First-principles data

Calculations on trigonal Sr2TeI2 in P-3m1 with rev-vdW-DF2 yield a formation energy of -1.93 eV per atom.
Calculations on monoclinic La6AsP4Bi in C2/m with PBEsol yield a formation energy of -1.44 eV per atom.
Calculations on tetragonal CoTaHfSi2 in I-4m2 with PBEsol yield a formation energy of -0.42 eV per atom.
With PBEsol, we obtain for C2N2Se in Cmce (remark: doubtful: it includes the strain energy of another functional's geometry) a formation energy of 0.73 eV per atom.
Calculations on monoclinic ordered In0.5Al0.5Te in Cm with r2SCAN yield a formation energy of -0.45 eV per atom.
With MS0, we obtain for PbZn4Te5 in I-4m2 a formation energy of -0.35 eV per atom.
Calculations on rhombohedral AgK2Cs3Sb2 in R-3m with r²SCAN+D3(BJ) (remark: doubtful: it includes the strain energy of another functional's geometry) yield a formation energy of -0.55 eV per atom.
Calculations on tetragonal Ga2Hg2Y in I4/mmm with r2SCAN yield a formation energy of -0.26 eV per atom.